First-principles data

1. LaZn$_2$ in P6/mmm, No. 191, external pressure of 3 GPa: DFT (PBEsol) mean density of states in a window of roughly ±0.2 eV centred on E$_F$ 0.691 states/eV per atom, average electron speed at the Fermi level 4.669 10⁵ m/s
2. titanium orthosilicate in F-43m, No. 216, (001) in-plane biaxial strain of -1.5%: DFT (PBE) elastic strain energy 2.663 meV atom⁻¹, ⟨σ$_∥$⟩ (tension positive) -1.283 GPa